Calculated properties

GaAlAsSb (Pmc21), (010) surface, 14.4 Å film
functional: BEEF-vdW
remark: doubtful: it includes the strain energy of another functional's geometry
surface energy γ: 0.45 J m-2

tetragonal intermetallic LaCu2Zn4 (I4/mmm), (101) face, 12.1 Å film
functional: HSEsol
remark: doubtful: it includes the strain energy of another functional's geometry
surface energy γ: 1.52 J m-2

cubic intermetallic Mn2ZnGa (Fm-3m), (110) face, 4.1 Å film
functional: PET-OMat-S (machine-learned potential)
surface energy γ: 1.27 J m-2

trigonal N2OTi6 (P-31m), (10-10) face, 8.9 Å film
functional: r2SCAN
surface energy γ: 2.83 J m-2

hexagonal intermetallic Ti2Al (P63/mmc), (10-10) face, 3.9 Å film
functional: LDA
remark: doubtful: it includes the strain energy of another functional's geometry
surface energy γ: 2.49 J m-2

tetragonal ordered Mg0.2Cd0.8O (I4/m), (001) face, 6.9 Å film
functional: MACE-MPA-0 (machine-learned potential)
surface energy γ: 0.54 J m-2

tetragonal copper indium iron selenide Cu2InFeSe4 (I-42m), (100) face, 8.5 Å film
functional: PBEsol
surface energy γ: 0.64 J m-2

tetragonal yttrium indium selenide Y4InSe3 (I4/mmm), (100) face, 8.7 Å film
functional: PET-OMat-S (machine-learned potential)
surface energy γ: 0.48 J m-2